DFT results

[r2SCAN+U+rVV10] MnGa2I4Br4 (C2/m): ΔE_f = -0.81 eV per atom
[r2SCAN meta-GGA] HfCrB2 (Amm2): ΔE_f = -0.57 eV per atom
[r2SCAN meta-GGA] Pt2Ag7Au2 (C2/m): ΔE_f = 0.02 eV per atom
[r2SCAN meta-GGA] Sr2SnO(PO4)2 (C2/c): ΔE_f = -2.78 eV per atom
[r2SCAN meta-GGA] ScMo5 (Cmmm): ΔE_f = 0.02 eV per atom
[r2SCAN meta-GGA] CdRh2S4 (Fd-3m): ΔE_f = -0.69 eV per atom
[r2SCAN meta-GGA] Ag3SeS (P-1): ΔE_f = -0.07 eV per atom
[r2SCAN+rVV10] FrZnCmSe3 (Cmcm): ΔE_f = -1.57 eV per atom
[r2SCAN meta-GGA] KNa2PbF8 (P2/m): ΔE_f = -2.43 eV per atom
[r2SCAN meta-GGA] La2Cu5Al5 (Pmmm): ΔE_f = -0.45 eV per atom
[r2SCAN meta-GGA] ScRhGaAl4 (P4/mmm): ΔE_f = -0.68 eV per atom
[r2SCAN+rVV10] C15H9F5N2O3 (P-1): ΔE_f = -0.39 eV per atom
[r2SCAN+rVV10] C12H12Cl3N2Sb (P-1): ΔE_f = -0.18 eV per atom
[r2SCAN+rVV10] RuBr2F6 (P-1): ΔE_f = -1.48 eV per atom
[r2SCAN meta-GGA] Hf4CuSnC2 (P-6m2): ΔE_f = -0.66 eV per atom
[r2SCAN meta-GGA] Pd12In3Ga (P4/mmm): ΔE_f = -0.47 eV per atom